Relaxed structures from a DFT study of the reaction Al(CH3)3(g) → Al(CH3)2* + CH3* (dissociative adsorption; the two halves go to neighbouring atoms of two dimers in one row) at whichever two nearby dimer atoms give the lowest path (bare Si and bare Si) on clean Si(001)-2×1

They can include metastable forms, forms that only their symmetry keeps from distorting, and reference structures, such as a clean host or a free molecule. Many lattices were held, and may come from another functional. Learned potentials proposed many of the starting structures, and made any amorphous part.

A slab (1 Al, 3 C, 41 H and 112 Si atoms), relaxed in r2SCAN+rVV10 with the first 64 atoms held:
157
Lattice="15.3748 0 0 0 15.3748 0 0 0 27.5" pbc="T T F"
H 1.922 0.789 6
H 5.766 0.789 6
H 9.609 0.789 6
H 13.453 0.789 6
H 1.922 3.055 6
H 5.766 3.055 6
H 9.609 3.055 6
H 13.453 3.055 6
H 1.922 4.633 6
H 5.766 4.633 6
H 9.609 4.633 6
H 13.453 4.633 6
H 1.922 6.899 6
H 5.766 6.899 6
H 9.609 6.899 6
H 13.453 6.899 6
H 1.922 8.476 6
H 5.766 8.476 6
H 9.609 8.476 6
H 13.453 8.476 6
H 1.922 10.742 6
H 5.766 10.742 6
H 9.609 10.742 6
H 13.453 10.742 6
H 1.922 12.32 6
H 5.766 12.32 6
H 9.609 12.32 6
H 13.453 12.32 6
H 1.922 14.586 6
H 5.766 14.586 6
H 9.609 14.586 6
H 13.453 14.586 6
Si 1.922 1.922 6.968
Si 5.766 1.922 6.968
Si 9.609 1.922 6.968
Si 13.453 1.922 6.968
Si 1.922 5.766 6.968
Si 5.766 5.766 6.968
Si 9.609 5.766 6.968
Si 13.453 5.766 6.968
Si 1.922 9.609 6.968
Si 5.766 9.609 6.968
Si 9.609 9.609 6.968
Si 13.453 9.609 6.968
Si 1.922 13.453 6.968
Si 5.766 13.453 6.968
Si 9.609 13.453 6.968
Si 13.453 13.453 6.968
Si 0 1.922 8.327
Si 3.844 1.922 8.327
Si 7.687 1.922 8.327
Si 11.531 1.922 8.327
Si 0 5.766 8.327
Si 3.844 5.766 8.327
Si 7.687 5.766 8.327
Si 11.531 5.766 8.327
Si 0 9.609 8.327
Si 3.844 9.609 8.327
Si 7.687 9.609 8.327
Si 11.531 9.609 8.327
Si 0 13.453 8.327
Si 3.844 13.453 8.327
Si 7.687 13.453 8.327
Si 11.531 13.453 8.327
Si 3.861 0 9.687
Si 7.623 0 9.679
Si 11.543 0 9.684
Si 15.309 0 9.679
Si 3.911 3.844 9.682
Si 7.672 3.842 9.686
Si 11.584 3.844 9.685
Si 15.356 3.843 9.684
Si 3.864 7.687 9.684
Si 7.628 7.687 9.673
Si 11.556 7.687 9.675
Si 15.311 7.687 9.676
Si 3.911 11.531 9.682
Si 7.673 11.533 9.687
Si 11.584 11.531 9.685
Si 15.357 11.531 9.684
Si 1.888 -0.001 10.937
Si 9.574 0 10.939
Si 1.955 3.841 10.935
Si 1.891 7.687 10.931
Si 9.586 7.687 10.916
Si 1.955 11.533 10.935
Si 9.63 3.846 10.955
Si 9.631 11.529 10.955
Si 5.74 0 11.142
Si 13.423 0 11.136
Si 5.797 3.844 11.146
Si 13.477 3.842 11.133
Si 5.746 7.687 11.134
Si 13.431 7.687 11.134
Si 5.797 11.53 11.145
Si 13.477 11.532 11.134
Si 9.642 5.782 12.248
Si 9.643 9.593 12.247
Si 1.922 1.922 12.263
Si 9.607 1.917 12.272
Si 1.922 5.766 12.255
Si 1.922 9.608 12.255
Si 1.922 13.452 12.264
Si 9.608 13.459 12.273
Si 13.452 1.92 12.541
Si 5.773 5.775 12.549
Si 13.438 5.76 12.535
Si 5.772 9.599 12.549
Si 13.439 9.614 12.535
Si 13.454 13.454 12.541
Si 5.774 1.92 12.554
Si 5.774 13.454 12.554
Si 0.103 1.816 13.795
Si 7.798 1.801 13.817
Si 3.739 2.027 13.796
Si 11.431 2.019 13.799
Si 3.734 5.668 13.799
Si 11.41 5.74 13.773
Si 7.827 5.832 13.775
Si 0.094 5.864 13.774
Si 0.095 9.51 13.775
Si 7.827 9.541 13.773
Si 11.41 9.634 13.771
Si 3.734 9.708 13.799
Si 3.74 13.35 13.796
Si 11.432 13.357 13.8
Si 0.103 13.557 13.797
Si 7.797 13.573 13.818
Si 2.849 0.001 14.531
Si 10.547 0 14.55
Si 0.985 3.845 14.529
Si 8.723 3.816 14.516
Si 0.987 11.528 14.53
Si 8.721 11.558 14.516
Si 2.835 7.688 14.554
Si 10.976 7.687 15.041
Si 8.553 7.687 15.081
Si 3.213 3.845 15.247
Si 10.931 3.875 15.188
Si 0.582 7.686 15.234
Si 3.215 11.531 15.249
Si 10.929 11.499 15.184
Si 0.624 -0.001 15.252
Si 8.32 0 15.282
H 13.475 5.271 16.826
H 6.711 7.69 16.763
C 7.803 7.69 16.808
H 13.483 10.103 16.822
Al 12.607 7.689 16.922
H 8.126 6.804 17.363
H 8.126 8.578 17.358
C 13.187 5.965 17.624
C 13.188 9.414 17.621
H 12.376 5.471 18.173
H 12.373 9.911 18.159
H 14.04 6.077 18.301
H 14.035 9.303 18.305

A slab (1 Al, 3 C, 41 H and 112 Si atoms), relaxed in r2SCAN+rVV10 with the first 64 atoms held:
157
Lattice="15.3748 0 0 0 15.3748 0 0 0 27.5" pbc="T T F"
H 1.922 0.789 6
H 5.766 0.789 6
H 9.609 0.789 6
H 13.453 0.789 6
H 1.922 3.055 6
H 5.766 3.055 6
H 9.609 3.055 6
H 13.453 3.055 6
H 1.922 4.633 6
H 5.766 4.633 6
H 9.609 4.633 6
H 13.453 4.633 6
H 1.922 6.899 6
H 5.766 6.899 6
H 9.609 6.899 6
H 13.453 6.899 6
H 1.922 8.476 6
H 5.766 8.476 6
H 9.609 8.476 6
H 13.453 8.476 6
H 1.922 10.742 6
H 5.766 10.742 6
H 9.609 10.742 6
H 13.453 10.742 6
H 1.922 12.32 6
H 5.766 12.32 6
H 9.609 12.32 6
H 13.453 12.32 6
H 1.922 14.586 6
H 5.766 14.586 6
H 9.609 14.586 6
H 13.453 14.586 6
Si 1.922 1.922 6.968
Si 5.766 1.922 6.968
Si 9.609 1.922 6.968
Si 13.453 1.922 6.968
Si 1.922 5.766 6.968
Si 5.766 5.766 6.968
Si 9.609 5.766 6.968
Si 13.453 5.766 6.968
Si 1.922 9.609 6.968
Si 5.766 9.609 6.968
Si 9.609 9.609 6.968
Si 13.453 9.609 6.968
Si 1.922 13.453 6.968
Si 5.766 13.453 6.968
Si 9.609 13.453 6.968
Si 13.453 13.453 6.968
Si 0 1.922 8.327
Si 3.844 1.922 8.327
Si 7.687 1.922 8.327
Si 11.531 1.922 8.327
Si 0 5.766 8.327
Si 3.844 5.766 8.327
Si 7.687 5.766 8.327
Si 11.531 5.766 8.327
Si 0 9.609 8.327
Si 3.844 9.609 8.327
Si 7.687 9.609 8.327
Si 11.531 9.609 8.327
Si 0 13.453 8.327
Si 3.844 13.453 8.327
Si 7.687 13.453 8.327
Si 11.531 13.453 8.327
Si 3.864 0.003 9.68
Si 7.628 0.001 9.677
Si 11.559 0.008 9.672
Si 15.322 0.003 9.673
Si 3.902 3.841 9.677
Si 7.671 3.839 9.69
Si 11.573 3.841 9.698
Si 15.351 3.844 9.685
Si 3.868 7.69 9.689
Si 7.637 7.692 9.691
Si 11.541 7.692 9.69
Si 15.311 7.686 9.677
Si 3.904 11.529 9.672
Si 7.67 11.53 9.683
Si 11.588 11.522 9.681
Si 15.361 11.529 9.68
Si 1.897 -0.001 10.934
Si 9.595 0.012 10.918
Si 1.948 3.842 10.935
Si 1.891 7.685 10.932
Si 1.954 11.527 10.933
Si 9.637 11.503 10.945
Si 9.62 3.841 10.987
Si 9.584 7.718 10.971
Si 5.739 0 11.133
Si 13.438 0.009 11.12
Si 5.786 3.837 11.131
Si 13.472 3.849 11.142
Si 5.749 7.701 11.149
Si 13.427 7.684 11.134
Si 5.782 11.526 11.124
Si 13.482 11.523 11.126
Si 9.621 13.456 12.191
Si 1.92 1.919 12.259
Si 9.584 1.892 12.307
Si 1.918 5.764 12.26
Si 9.625 5.789 12.276
Si 1.918 9.605 12.258
Si 9.574 9.626 12.334
Si 1.933 13.45 12.255
Si 5.752 1.919 12.547
Si 13.463 1.921 12.541
Si 5.75 5.759 12.527
Si 13.458 9.607 12.537
Si 5.769 13.449 12.518
Si 13.498 13.457 12.505
Si 13.444 5.768 12.552
Si 5.776 9.626 12.564
Si 7.841 13.441 13.66
Si 11.466 13.405 13.711
Si 0.112 1.809 13.799
Si 7.75 1.808 13.849
Si 3.729 2.025 13.797
Si 11.442 2.022 13.806
Si 3.733 5.655 13.793
Si 11.412 5.725 13.799
Si 7.776 5.832 13.764
Si 0.102 5.868 13.793
Si 0.104 9.494 13.792
Si 11.437 9.615 13.791
Si 3.735 9.717 13.788
Si 3.749 13.34 13.785
Si 0.123 13.56 13.789
Si 7.778 9.683 13.864
Si 10.587 -0.001 14.528
Si 0.988 3.842 14.529
Si 8.688 3.829 14.538
Si 2.855 7.688 14.524
Si 0.987 11.523 14.52
Si 2.862 15.364 14.532
Si 10.786 7.684 14.921
Si 10.691 11.548 14.89
Si 8.391 7.723 15.047
Si 8.309 11.643 15.122
Si 8.326 15.26 15.124
Si 10.904 3.863 15.192
Si 0.631 7.682 15.248
Si 3.208 11.53 15.238
Si 3.213 3.842 15.253
Si 0.634 15.368 15.258
H 5.258 13.856 16.316
H 6.626 7.587 16.79
C 7.719 7.638 16.802
Al 7.732 13.395 16.936
C 5.811 13.665 17.242
H 8.101 6.758 17.325
H 8.015 8.529 17.363
H 5.339 12.803 17.727
H 5.668 14.535 17.894
H 10.098 13.379 17.978
C 9.075 13.422 18.364
H 8.945 12.565 19.034
H 8.985 14.332 18.969

A slab (1 Al, 3 C, 44 H and 112 Si atoms, net moment 1 μB), relaxed in r2SCAN+rVV10 with the first 64 atoms held:
160
Lattice="15.3748 0 0 0 15.3748 0 0 0 27.5" pbc="T T F"
H 1.922 0.789 6
H 5.766 0.789 6
H 9.609 0.789 6
H 13.453 0.789 6
H 1.922 3.055 6
H 5.766 3.055 6
H 9.609 3.055 6
H 13.453 3.055 6
H 1.922 4.633 6
H 5.766 4.633 6
H 9.609 4.633 6
H 13.453 4.633 6
H 1.922 6.899 6
H 5.766 6.899 6
H 9.609 6.899 6
H 13.453 6.899 6
H 1.922 8.476 6
H 5.766 8.476 6
H 9.609 8.476 6
H 13.453 8.476 6
H 1.922 10.742 6
H 5.766 10.742 6
H 9.609 10.742 6
H 13.453 10.742 6
H 1.922 12.32 6
H 5.766 12.32 6
H 9.609 12.32 6
H 13.453 12.32 6
H 1.922 14.586 6
H 5.766 14.586 6
H 9.609 14.586 6
H 13.453 14.586 6
Si 1.922 1.922 6.968
Si 5.766 1.922 6.968
Si 9.609 1.922 6.968
Si 13.453 1.922 6.968
Si 1.922 5.766 6.968
Si 5.766 5.766 6.968
Si 9.609 5.766 6.968
Si 13.453 5.766 6.968
Si 1.922 9.609 6.968
Si 5.766 9.609 6.968
Si 9.609 9.609 6.968
Si 13.453 9.609 6.968
Si 1.922 13.453 6.968
Si 5.766 13.453 6.968
Si 9.609 13.453 6.968
Si 13.453 13.453 6.968
Si 0 1.922 8.327
Si 3.844 1.922 8.327
Si 7.687 1.922 8.327
Si 11.531 1.922 8.327
Si 0 5.766 8.327
Si 3.844 5.766 8.327
Si 7.687 5.766 8.327
Si 11.531 5.766 8.327
Si 0 9.609 8.327
Si 3.844 9.609 8.327
Si 7.687 9.609 8.327
Si 11.531 9.609 8.327
Si 0 13.453 8.327
Si 3.844 13.453 8.327
Si 7.687 13.453 8.327
Si 11.531 13.453 8.327
Si 3.869 0 9.683
Si 7.641 -0.001 9.685
Si 11.564 0.005 9.677
Si 15.325 0.001 9.672
Si 3.901 3.842 9.677
Si 7.671 3.843 9.691
Si 11.565 3.841 9.7
Si 15.348 3.844 9.687
Si 3.868 7.688 9.687
Si 7.638 7.689 9.685
Si 11.551 7.691 9.68
Si 15.318 7.687 9.673
Si 3.896 11.529 9.671
Si 7.664 11.532 9.681
Si 11.579 11.529 9.687
Si 15.35 11.529 9.682
Si 9.605 0.013 10.939
Si 1.947 3.841 10.935
Si 1.894 7.684 10.932
Si 9.594 7.71 10.947
Si 1.945 11.526 10.931
Si 1.899 15.373 10.934
Si 9.612 3.847 10.993
Si 9.618 11.52 10.951
Si 13.446 -0.001 11.122
Si 5.785 3.841 11.132
Si 13.466 3.846 11.143
Si 5.75 7.691 11.142
Si 13.436 7.689 11.123
Si 5.776 11.523 11.118
Si 13.473 11.528 11.135
Si 5.749 15.371 11.135
Si 9.671 13.466 12.226
Si 1.923 1.919 12.26
Si 9.609 1.908 12.304
Si 1.922 5.763 12.26
Si 9.61 5.796 12.272
Si 1.914 9.605 12.257
Si 9.587 9.617 12.288
Si 1.927 13.447 12.253
Si 5.753 1.916 12.542
Si 13.47 1.915 12.536
Si 5.76 5.762 12.536
Si 13.459 5.776 12.54
Si 5.767 9.618 12.545
Si 13.446 9.603 12.536
Si 5.762 13.441 12.522
Si 13.471 13.455 12.527
Si 7.838 13.383 13.67
Si 0.113 1.807 13.797
Si 7.766 1.857 13.814
Si 11.444 1.887 13.778
Si 3.734 2.023 13.796
Si 3.738 5.653 13.793
Si 7.793 5.813 13.767
Si 11.425 5.811 13.774
Si 0.108 5.869 13.794
Si 0.096 9.493 13.788
Si 7.787 9.634 13.807
Si 11.408 9.618 13.765
Si 3.734 9.712 13.783
Si 3.739 13.333 13.785
Si 11.445 13.442 13.758
Si 0.114 13.556 13.784
Si 0.991 3.839 14.529
Si 2.855 7.683 14.522
Si 0.98 11.521 14.516
Si 2.863 15.362 14.53
Si 8.462 3.841 14.832
Si 10.765 3.846 14.847
Si 8.432 15.287 14.941
Si 8.378 7.711 15.043
Si 10.79 7.716 15
Si 10.784 11.538 14.971
Si 10.829 15.347 14.983
Si 8.374 11.546 15.067
Si 0.633 7.684 15.248
Si 3.202 11.521 15.237
Si 3.219 3.84 15.253
Si 0.638 15.363 15.25
H 5.249 13.959 16.169
H 11.371 11.54 16.344
H 11.338 7.714 16.39
H 11.358 15.343 16.376
Al 7.682 13.272 16.733
H 6.605 7.688 16.784
C 7.698 7.691 16.799
C 5.791 13.66 17.072
H 8.038 6.802 17.337
H 8.031 8.577 17.346
H 5.263 12.8 17.496
H 10.104 13.497 17.685
H 5.721 14.489 17.786
C 9.087 13.561 18.077
H 8.971 14.533 18.568
H 8.982 12.78 18.841

A slab (1 Al, 3 C, 41 H and 112 Si atoms), relaxed in r2SCAN+rVV10 with the first 64 atoms held:
157
Lattice="15.3748 0 0 0 15.3748 0 0 0 27.5" pbc="T T F"
H 1.922 0.789 6
H 5.766 0.789 6
H 9.609 0.789 6
H 13.453 0.789 6
H 1.922 3.055 6
H 5.766 3.055 6
H 9.609 3.055 6
H 13.453 3.055 6
H 1.922 4.633 6
H 5.766 4.633 6
H 9.609 4.633 6
H 13.453 4.633 6
H 1.922 6.899 6
H 5.766 6.899 6
H 9.609 6.899 6
H 13.453 6.899 6
H 1.922 8.476 6
H 5.766 8.476 6
H 9.609 8.476 6
H 13.453 8.476 6
H 1.922 10.742 6
H 5.766 10.742 6
H 9.609 10.742 6
H 13.453 10.742 6
H 1.922 12.32 6
H 5.766 12.32 6
H 9.609 12.32 6
H 13.453 12.32 6
H 1.922 14.586 6
H 5.766 14.586 6
H 9.609 14.586 6
H 13.453 14.586 6
Si 1.922 1.922 6.968
Si 5.766 1.922 6.968
Si 9.609 1.922 6.968
Si 13.453 1.922 6.968
Si 1.922 5.766 6.968
Si 5.766 5.766 6.968
Si 9.609 5.766 6.968
Si 13.453 5.766 6.968
Si 1.922 9.609 6.968
Si 5.766 9.609 6.968
Si 9.609 9.609 6.968
Si 13.453 9.609 6.968
Si 1.922 13.453 6.968
Si 5.766 13.453 6.968
Si 9.609 13.453 6.968
Si 13.453 13.453 6.968
Si 0 1.922 8.327
Si 3.844 1.922 8.327
Si 7.687 1.922 8.327
Si 11.531 1.922 8.327
Si 0 5.766 8.327
Si 3.844 5.766 8.327
Si 7.687 5.766 8.327
Si 11.531 5.766 8.327
Si 0 9.609 8.327
Si 3.844 9.609 8.327
Si 7.687 9.609 8.327
Si 11.531 9.609 8.327
Si 0 13.453 8.327
Si 3.844 13.453 8.327
Si 7.687 13.453 8.327
Si 11.531 13.453 8.327
Si 3.866 0.003 9.68
Si 7.63 0.001 9.677
Si 11.56 0.008 9.67
Si 15.323 0.003 9.672
Si 3.903 3.841 9.678
Si 7.673 3.84 9.691
Si 11.572 3.84 9.699
Si 15.352 3.844 9.685
Si 3.87 7.689 9.69
Si 7.64 7.692 9.693
Si 11.542 7.692 9.689
Si 15.313 7.686 9.677
Si 3.903 11.529 9.672
Si 7.668 11.53 9.682
Si 11.586 11.522 9.68
Si 15.36 11.528 9.679
Si 1.898 0 10.932
Si 9.597 0.011 10.917
Si 1.95 3.842 10.936
Si 1.893 7.684 10.932
Si 1.953 11.526 10.933
Si 9.634 11.5 10.943
Si 9.622 3.84 10.99
Si 9.587 7.717 10.973
Si 5.741 0.002 11.134
Si 13.439 0.01 11.116
Si 5.788 3.837 11.133
Si 13.473 3.849 11.142
Si 13.428 7.684 11.131
Si 5.781 11.526 11.124
Si 13.481 11.522 11.125
Si 5.752 7.7 11.151
Si 9.625 13.454 12.185
Si 1.923 1.919 12.26
Si 9.585 1.888 12.308
Si 1.919 5.764 12.26
Si 9.628 5.788 12.281
Si 1.919 9.604 12.258
Si 9.576 9.625 12.336
Si 1.931 13.45 12.252
Si 13.466 1.92 12.538
Si 5.753 5.759 12.531
Si 13.458 9.606 12.536
Si 5.769 13.45 12.517
Si 13.497 13.459 12.5
Si 5.756 1.919 12.551
Si 13.447 5.77 12.551
Si 5.777 9.627 12.564
Si 7.844 13.44 13.653
Si 11.465 13.406 13.704
Si 0.113 1.807 13.798
Si 3.731 2.025 13.8
Si 11.447 2.02 13.806
Si 3.734 5.656 13.794
Si 11.417 5.73 13.801
Si 7.78 5.83 13.768
Si 0.103 5.87 13.794
Si 0.103 9.491 13.79
Si 11.44 9.617 13.793
Si 3.736 9.717 13.789
Si 3.746 13.343 13.781
Si 0.121 13.561 13.785
Si 7.755 1.806 13.851
Si 7.779 9.682 13.864
Si 10.585 -0.001 14.519
Si 0.987 3.842 14.527
Si 8.695 3.828 14.539
Si 2.855 7.689 14.524
Si 0.981 11.523 14.514
Si 2.859 15.365 14.532
Si 10.786 7.687 14.925
Si 10.697 11.551 14.894
Si 8.391 7.723 15.052
Si 8.313 11.643 15.117
Si 8.329 15.257 15.121
Si 10.909 3.862 15.189
Si 3.2 11.533 15.231
Si 3.211 3.843 15.254
Si 0.63 7.682 15.251
Si 0.631 15.366 15.258
H 5.251 13.894 16.23
H 6.631 7.581 16.802
C 7.723 7.642 16.809
Al 7.703 13.399 16.915
C 5.773 13.662 17.165
H 8.114 6.767 17.335
H 8.013 8.538 17.365
H 5.287 12.779 17.594
H 5.604 14.502 17.85
H 10.028 13.325 18.036
C 8.996 13.423 18.386
H 8.925 14.351 18.964
H 8.805 12.589 19.073
